BEEF-vdW predicts that RhPdZnAl (space group P4mm) has a N(E) within ~0.2 eV of EF of 0.367 states/eV per atom, an average vF of 5.426 10⁵ m/s, a direction-averaged Drude plasma frequency of 5.292 eV, a free-carrier plasma energy in the ab plane of 5.518 eV, a ⟨ρλ⟩ (orientational average) of 13.46 10⁻¹⁶ Ω m² and an in-plane ρ0 × λ (⊥ c) of 12.52 10⁻¹⁶ Ω m². rVV10 gives orthorhombic SnSe (space group Fmm2, No. 42) (4 GPa) a N(E) within ~0.2 eV of EF of 0.203 states/eV per atom and an average vF of 5.156 10⁵ m/s. HSE06 predicts that tetragonal InPd7 (space group I4/mmm, No. 139) has a N(E) within ~0.2 eV of EF of 0.782 states/eV per atom. LDA predicts that orthorhombic ScGe (space group Cmcm, No. 63) (under biaxial strain of -0.8% in the (001) plane) has a N(E) within ~0.2 eV of EF of 0.503 states/eV per atom, an average vF of 4.462 10⁵ m/s, an energy relative to the unstrained structure of 1.775 meV/atom and an average in-plane normal stress (+ tensile, − compressive) of -1.835 GPa. TM gives Nb4C3N (space group Cmmm) a N(E) within ~0.2 eV of EF of 0.296 states/eV per atom. PBEsol predicts that rhombohedral Al5N2P2Sb (space group R3m, No. 160) (constrained to the Ga5N2P2Sb lattice) (remark: doubtful) has a N(E) within ~0.2 eV of EF of 0.227 states/eV per atom. HSE06 predicts that tetragonal SnGe2 (space group I4_1/amd, No. 141) has a N(E) within ~0.2 eV of EF of 0.015 states/eV per atom. rVV10 predicts that Sc3AuGa2 (space group P4/mmm) has a N(E) within ~0.2 eV of EF of 0.803 states/eV per atom. MS0 predicts that RhAg4 (space group I4/m) has a N(E) within ~0.2 eV of EF of 0.486 states/eV per atom. r²SCAN predicts that tetragonal GaPdLaN (space group P4/nmm, No. 129) has a N(E) within ~0.2 eV of EF of 0.309 states/eV per atom. optB86b-vdW gives tetragonal GaTa2 (space group I4/mmm, No. 139) a N(E) within ~0.2 eV of EF of 0.803 states/eV per atom and an average vF of 3.166 10⁵ m/s. PBEsol gives trigonal Mo2TaS5Se (space group P3m1, No. 156) a N(E) within ~0.2 eV of EF of 0.272 states/eV per atom.